DFT results

formula & theory & result \\
\hline
Σ5(310) grain boundary in Co with B in hole 1 and B in hole 3 and its tight atom taken out & PET-OMATPES (a learned potential) & energy of segregation per defect -1.53 eV; GB energy -0.775 J/m^2; excess volume per unit area 0.975 Å \\
Ru (21$\bar{3}$0) GB co-doped with S (interstitial position 1) and C (large-volume substitutional position) & DFT-r2SCAN & energy of segregation per defect -1.00 eV; GB energy 0.817 J/m^2; excess volume per unit area 1.01 Å; specific GB resistivity γ 1.029 fΩ m² \\